DFT results

compound; symmetry; case; functional; remark; isotropic ¹⁷⁷Hf hyperfine coupling a [MHz]; axial ¹⁷⁷Hf hyperfine coupling b (A∥ = a + 2b) [MHz]
monoclinic HfO₂; No. 14; hydrogen–aluminum complex (Hᵢ–Al_Hf), charge -1, spin 1/2, about C1 symmetry, nucleus: Hf with 7 O at 2.05 to 2.36 Å and 1 H at 2.56 Å, with the most spin; HSE06; "hardly checked against measurements for such a metal; this charge is never the stable one; the orbital term is left out, and may be large; the isotropic part lacks core polarization"; -17.5; 6.77